We ran HSE06 (relaxed in HSE06) on oxygen interstitial (O_i) in amorphous In-Zn oxide with In:Zn = 5:1 (site hosting a peroxo group at defect charge 0, one O having In neighbors at 2.26 and 2.33 Å, its partner Zn at 2.06 Å and In at 2.29 and 2.36 Å) (remark: a learned potential made the glass; not checked against measurements, and a related check on crystals missed; one site in one model; includes a lasting rearrangement of the glass) and found that its transition level above valence band (0/-2) is 1.28 eV.
When Ge_Y-N_O in bixbyite yttrium oxide (global-minimum configuration found for each charge state) is calculated with r2SCAN (remark: its two charges lie on unlike sites or axes; not checked against measurements), the transition level above valence band (0/-2) is 3.38 eV, the pressure coefficient of the transition level's height above the valence band (0/-2) is 64 meV/GPa and the pressure coefficient of the transition level's depth below the conduction band (0/-2) is -36 meV/GPa.
When In_Zn-V_Se in zinc selenide (global-minimum configuration found for each charge state) is calculated with r2SCAN (remark: not checked against measurements), the transition level above valence band (+1/-1) is 1.60 eV, the pressure coefficient of the transition level's height above the valence band (+1/-1) is -68 meV/GPa and the pressure coefficient of the transition level's depth below the conduction band (+1/-1) is 133 meV/GPa.
When the point defect Co_i in alpha-arsenic telluride is calculated with r2SCAN+rVV10 with HSE06 band edges (remark: a lower state may be missing; spin-orbit coupling matters here, and is left out; less sure for a partly filled d or f shell; this method missed its lab check), the transition level above valence band (0/-1) is 0.60 eV and the transition level below conduction band (0/-1) is 0.16 eV.
We ran r2SCAN+rVV10 on atomic chlorine adsorbed on suspended monolayer 2H-WS2 subjected to 4% equibiaxial tension (remark: such values missed their lab check) and found that its transition level above valence band (+1/0) is -0.11 eV, its transition level below conduction band (+1/0) is 1.13 eV, its transition level relative to the vacuum level (+1/0) is -5.80 eV, its transition level above valence band (0/-1) is 0.81 eV, its transition level below conduction band (0/-1) is 0.20 eV and its transition level relative to the vacuum level (0/-1) is -4.88 eV.
When an added Ir atom in a-SiOCN (11% H) (lowest-energy site per supercell, averaged over supercells) is calculated with PBEsol on r2SCAN geometries (remark: not checked against measurements; the glass is a bond-switching model; inside a band), the transition level above valence band (+2/+1) is -0.27 eV.
When Ir interstitial in a-La2O3 (lowest-energy site per supercell, averaged over supercells) is calculated with r2SCAN+rVV10 on r2SCAN geometries (remark: not checked against measurements; a learned potential made the glass), the transition level above valence band (+3/+2) is 1.29 eV and the transition level above valence band (+2/+1) is 1.78 eV.
When the point defect K_Hf in HZO in #65 is calculated with r2SCAN with HSE06 band edges + a polaron self-interaction correction (remark: the host's gap may be too narrow; the carriers probably lie mostly on the host's atoms), the transition level above valence band (-2/-3) is 1.08 eV and the transition level below conduction band (-2/-3) is 4.22 eV.
We ran r2SCAN with HSE06 band edges on interstitial Pt in α-quartz GeO2 in P3121 (remark: a lower state may be missing; spin-orbit coupling matters here, and is left out; less sure for a partly filled d or f shell; an unsure finite-size correction; a charge may not be stable; the host's gap may be too narrow) and found that its transition level above valence band (+2/+1) is 2.87 eV and its transition level below conduction band (+2/+1) is 2.62 eV.
When the point defect Sb_Te in Mg3CdTe4 in #215 (alloy with an ordered atomic arrangement) is calculated with DD-RSH-CAM (remark: spin-orbit coupling matters here, and is left out; a charge may not be stable; this method missed its lab check), the transition level above valence band (+3/+2) is 0.41 eV, the transition level below conduction band (+3/+2) is 2.95 eV, the transition level above valence band (+2/+1) is 0.46 eV and the transition level below conduction band (+2/+1) is 2.89 eV.
We ran r2SCAN on the point defect Au_Si in zinc-blende SiGe (atomically ordered alloy, net magnetization 2 μB/cell (q = +1), 1 μB/cell (q = 0)) (remark: the spin is unsure; this method missed its lab check) and found that its transition level above valence band (+1/0) is 0.05 eV and its transition level below conduction band (+1/0) is 0.72 eV.
When Ca_Ga-Ti_Ga in monoclinic gallium oxide (global-minimum configuration found for each charge state) is calculated with DD-r2SCAN (remark: not checked against measurements), the transition level above valence band (+1/0) is 1.25 eV, the pressure coefficient of the transition level's height above the valence band (+1/0) is -6 meV/GPa and the pressure coefficient of the transition level's depth below the conduction band (+1/0) is 51 meV/GPa.
When the point defect Cu_La in A-type lanthanum oxide (total spin moment of 2 μB in the +2 charge state and 1 μB in the +1 charge state) is calculated with HSE06 (remark: it has rearranged away from the named sites; the same atoms are lower as another defect; the host itself traps this carrier about as well), the transition level above valence band (+2/+1) is 0.52 eV and the transition level below conduction band (+2/+1) is 4.72 eV.
When the point defect V_F in fluorite calcium fluoride (total spin moment of 0 μB in the +1 charge state and 1 μB in the 0 charge state) is calculated with r2SCAN (remark: this method missed its lab check), the transition level above valence band (+1/0) is 6.47 eV and the transition level below conduction band (+1/0) is 1.57 eV.
When the point defect B_Sb in GaAlSb2 in #115 (alloy with an ordered atomic arrangement) is calculated with HSE06 + a hydrogenic model with r2SCAN's band mass (remark: spin-orbit coupling matters here, and is left out), the transition level above valence band (0/-1) is 0.02 eV, the transition level below conduction band (0/-1) is 1.07 eV, the transition level above valence band (-1/-2) is 0.09 eV and the transition level below conduction band (-1/-2) is 1.01 eV.
We ran DD-RSH-CAM on the point defect K_Si in zirconium silicate in #141 (remark: a charge may not be stable) and found that its transition level above valence band (+1/0) is 2.98 eV, its transition level below conduction band (+1/0) is 5.02 eV, its transition level above valence band (0/-1) is 3.18 eV and its transition level below conduction band (0/-1) is 4.82 eV.
When B on Se's site in orthorhombic Sb2Se3 in Pnma (on the 4c site with 5 Sb neighbours at a mean 3.00 Å) is calculated with HSE06, the transition level above valence band (+3/+1) is 0.98 eV, the transition level below conduction band (+3/+1) is 0.46 eV, the transition level above valence band (+1/-3) is 1.08 eV and the transition level below conduction band (+1/-3) is 0.37 eV.
When Na on Ga's site in Ga7AlAs8 in F-43m (an ordered alloy, on the 24g site with 4 As neighbours at a mean 2.46 Å) is calculated with HSE06 (remark: a lower state may be missing; spin-orbit coupling matters here, and is left out; may be too deep; a less sure level), the transition level above valence band (-1/-2) is 0.71 eV and the transition level below conduction band (-1/-2) is 0.78 eV.
When Zr on Sc's site in cubic Sc2O3 in Ia-3 (on the Sc site with 6 O neighbours at a mean 2.12 Å, net spin 1 μB at charge 0 and 0 μB at charge -1) is calculated with HISS (remark: one charge is never the lowest (negative U); this method missed its lab check), the transition level above valence band (0/-1) is 5.96 eV and the transition level below conduction band (0/-1) is 0.69 eV.
When Mg on Al's site next to interstitial H in rhombohedral LaAlO3 in R-3c (in its lowest form at each charge) is calculated with HSEsol (remark: not checked against measurements), the transition level above valence band (+1/0) is 0.16 eV.
We ran HSE06 on La_Hf-Ta_Hf in hafnium oxide in #29 (global-minimum configuration found for each charge state) (remark: not checked against measurements) and found that its transition level above valence band (-1/-3) is 5.25 eV, its pressure coefficient of the transition level's height above the valence band (-1/-3) is 15 meV/GPa and its pressure coefficient of the transition level's depth below the conduction band (-1/-3) is -7 meV/GPa.
When the point defect Pt_i in α-alumina in #167 (total magnetic moment 1 μB for q = -1 and 0 μB for q = -2, metastable configuration at q = -2) is calculated with HSE06 (remark: one charge is never the lowest (negative U)), the transition level above valence band (-1/-2) is 5.95 eV and the transition level below conduction band (-1/-2) is 2.16 eV.
When Bi_Ge-S_Ge in germanium (total spin moment of 0 μB in the +1 charge state and 1 μB in the 0 charge state) is calculated with HSE06 (remark: it has rearranged away from the named sites; one charge is never the lowest (negative U)), the transition level above valence band (+1/0) is 0.71 eV and the transition level below conduction band (+1/0) is 0.08 eV.
We ran DD-r2SCAN on the point defect Mo_i in gallium arsenide (global-minimum configuration found for each charge state) and found that its transition level above valence band (+1/0) is 0.83 eV, its pressure coefficient of the transition level's height above the valence band (+1/0) is -14 meV/GPa and its pressure coefficient of the transition level's depth below the conduction band (+1/0) is 128 meV/GPa.
We ran HSE06 on the point defect B_P in InAl3P4 in #215 (alloy with an ordered atomic arrangement) (remark: a charge may not be stable; the host's gap may be too narrow) and found that its transition level above valence band (+1/0) is 0.06 eV and its transition level below conduction band (+1/0) is 2.34 eV.
When Li on Be's site next to a vacancy of O in wurtzite BeO in P63mc (in its lowest form at each charge) is calculated with DD-r2SCAN (remark: not checked against measurements), the transition level above valence band (+1/0) is 5.68 eV, the pressure coefficient of the transition level's height above the valence band (+1/0) is -17 meV/GPa and the pressure coefficient of the transition level's depth below the conduction band (+1/0) is 68 meV/GPa.
We ran DD-RSH-CAM on the point defect Cu_i in inverse spinel zinc orthostannate in #91 (remark: a lower state may be missing; less sure for a partly filled d or f shell; the host's gap may be too wide; this method missed its lab check) and found that its transition level above valence band (+2/+1) is 3.98 eV and its transition level below conduction band (+2/+1) is 0.80 eV.
We ran r2SCAN on Be_Al-Ti_Al in aluminum nitride (global-minimum configuration found for each charge state) (remark: its two charges lie on unlike sites or axes; one charge would lose its carrier to a band; not checked against measurements) and found that its transition level above valence band (+1/0) is -0.06 eV, its pressure coefficient of the transition level's height above the valence band (+1/0) is -18 meV/GPa and its pressure coefficient of the transition level's depth below the conduction band (+1/0) is 60 meV/GPa.
When the point defect Sb_C in silicon carbodiimide nitride in #41 is calculated with r2SCAN with HSE06 band edges + a polaron self-interaction correction (remark: the host's gap may be too narrow; this method missed its lab check), the transition level above valence band (0/-1) is 2.39 eV and the transition level below conduction band (0/-1) is 3.39 eV.
When the point defect Re_Y in YAl3N4 in #8 (alloy with an ordered atomic arrangement) is calculated with r2SCAN with HSE06 band edges (remark: spin-orbit coupling matters here, and is left out; less sure for a partly filled d or f shell; an unsure finite-size correction; the host's gap may be too narrow), the transition level above valence band (+3/+2) is 1.09 eV and the transition level below conduction band (+3/+2) is 2.62 eV.
When B_C-Sn_C in cubic diamond (carbon) (global-minimum configuration found for each charge state) is calculated with r2SCAN, the transition level above valence band (+1/0) is 0.78 eV, the pressure coefficient of the transition level's height above the valence band (+1/0) is 5 meV/GPa and the pressure coefficient of the transition level's depth below the conduction band (+1/0) is 1 meV/GPa.
When Nb on B's site in Al7BN8 in Cm (an ordered alloy) is calculated with DD-RSH-CAM (remark: less sure for a partly filled d or f shell; the carriers may be the host's own; a charge may not be stable), the transition level above valence band (0/-1) is 5.15 eV and the transition level below conduction band (0/-1) is 0.75 eV.